First-principles data

We ran vdW-DF2 on NiIr$_3$ [P-6m2] and found that its density of states within about 0.4 eV of the Fermi level is 1.354 states/eV per atom.